Q: What does r2SCAN+SOC give for Ca2AsCl (space group C2/c)?
A: The valence-band spin-splitting energy is 0.00 meV, the linear-in-k valence-band spin-splitting parameter is 0.00 eV Å, the CB spin splitting is 0.00 meV and the spin-splitting strength α in the conduction band is 0.00 eV Å.